{"compound": "Si-terminated PtSi(011) slab (axes b < a < c) carrying adsorbed Pt(CH2CHCH2)2", "method": "detailed balance with unit sticking on rev-vdW-DF2", "remark": "this method missed its lab check on binding energies", "log10 of the desorption rate constant in s⁻¹ (200 °C)": -22.7, "log10 of the desorption rate constant in s⁻¹ (300 °C)": -15.7, "log10 of the desorption rate constant in s⁻¹ (400 °C)": -10.8}